AgBSe2 (P-1) | hybrid DFT (HSE06) | theoretical minimum direct band gap: 2.28 eV | theoretical band gap with SOC: 2.00 eV
La2AgZn3Al4 (P-4m2) | DFT (r2SCAN) | width of the photon-energy range with hyperbolic dispersion: 0.00 eV | average imaginary part of the interband relative permittivity (800–2500 nm): 28
C9H12Br2CuN4O3 (P-1) | r²SCAN+rVV10 | heat of formation: -0.31 eV per atom
K6H5Cl (C2/m) | hybrid DFT (HSE06) | theoretical VBM–CBM gap: 4.92 eV